C5H4P2O3Te2 (P-1) by rVV10 -> mean electron mass 2.80 m_e
Br5K2Na3 (C2/m, no. 12) by PBEsol -> mean electron mass 0.35 m_e
silicon(IV) chloride (I-43m, no. 217), under 1.5 GPa by HSE06+D3 -> mean electron mass 0.65 m_e
Br8C10N2 (P21/c, no. 14), under 2 GPa by r²SCAN+D3(BJ) -> mean electron mass 1.81 m_e
C10H8Br2Cl2N2Pd (P-1), at 2 GPa by LDA (remark: doubtful) -> mean electron mass 5.26 m_e
FO4SeTl3 (I4/mcm, no. 140) by PBEsol (remark: doubtful) -> mean electron mass 0.87 m_e
potassium tetratitanate (C2/m, no. 12), +2.4% uniaxial deformation along [010], cell otherwise fixed by HSE06 -> mean electron mass 2.68 m_e
BaLaNbO6Sr (Cm, no. 8) by r2SCAN (remark: doubtful) -> mean electron mass 1.07 m_e
Cs2RbTaS2Se2 (P2) by r2SCAN -> mean electron mass 0.99 m_e
C6H16B2Cl4N2 (P-1, no. 2), (001) biaxial strain, ε = +4.5% by rVV10 -> mean electron mass 1.13 m_e
KSbSeTe (R3m, no. 160) by LAK -> mean electron mass 0.18 m_e
Al2CNOY (R-3m, no. 166) by PBEsol (remark: doubtful: the gap is so narrow that the bands may be inverted) -> mean electron mass 0.34 m_e
LiScSeTe (R3m, no. 160) by PBEsol -> mean electron mass 1.46 m_e
C4H9N7 (P21/m, no. 11), under 4 GPa by r²SCAN+rVV10 -> mean electron mass 2.82 m_e
AgTe2Y (C2/m, no. 12) by LAK (remark: doubtful) -> mean electron mass 0.80 m_e
Ge2H6O2Se (Cmcm, no. 63) by rVV10 -> mean electron mass 0.49 m_e
CaGe2S3 (P-3m1) by r2SCAN -> mean electron mass 0.26 m_e
AuH2KS2 (Pm, no. 6), lattice parameters set to RbAuH2S2 values by r2SCAN -> mean electron mass 0.25 m_e
AuC4Cs2Cu (P4/mmm, no. 123) by BEEF-vdW -> mean electron mass 0.47 m_e
β-tridymite silicon(IV) oxide (P63/mmc, no. 194), under +2.4% shear between [1-100] and [0001] by GLLB-SC -> mean electron mass 0.62 m_e; vs expt.: SiO2 (amorphous): electron mass = 0.5 m_e (film, tunnelling effective mass, thermally grown thin oxide, Fowler-Nordheim tunnelling)
WCl6 (R-3) by LDA (remark: doubtful) -> mean electron mass 1.19 m_e
B2PAs (I-42d), +1.6% uniaxial strain along [001], other dimensions held by TASK -> mean electron mass 0.28 m_e
rock-salt NaF (Fm-3m), +1.6% biaxial strain in the (001) plane, other dimensions held by PBEsol+D3(BJ) -> mean electron mass 0.56 m_e
LiOsSnV (F-43m, no. 216) by MS0 -> mean electron mass 0.70 m_e
Br4Fr3K (Cmmm, no. 65), ε_[010] = +3%, uniaxial by v2-sregTM -> mean electron mass 0.37 m_e
Hg2LiTe4Tl (I-42m, no. 121) by PBEsol+D3(BJ) (remark: doubtful: the gap is so narrow that the bands may be inverted) -> mean electron mass 0.04 m_e
β-PbO (Pbcm), +1.6% uniaxial strain along [001], other dimensions held by r²SCAN+D3(BJ) -> mean electron mass 0.35 m_e
HKO2Si (Cmcm, no. 63) by TASK (remark: doubtful) -> mean electron mass 5.31 m_e
thiourea (thiocarbamide) (Pnma, no. 62), under 8 GPa by SG4 -> mean electron mass 1.13 m_e
bismuth tungsten oxide (Aea2, no. 41), (100) biaxial strain, ε = -2% by PBEsol (remark: doubtful) -> mean electron mass 1.31 m_e
Ga5C3N (P63mc) by PBEsol (remark: doubtful) -> mean electron mass 0.14 m_e
AlIrMgZr (F-43m, no. 216) by mTASK -> mean electron mass 1.30 m_e